First-principles data

formula	system	theory	remark	last normal stress before it first gives way [GPa]
Se substituting for Cu at the Σ5 (210)[001] symmetric tilt grain boundary in fcc Cu	one Se atom per 0.14 nm² of boundary, pulled along its normal at 0 K with the lateral lattice held, 30-site bicrystal 3.6 Å across at its narrowest with boundaries 12 Å apart	PBEsol	not checked against measurements	8.9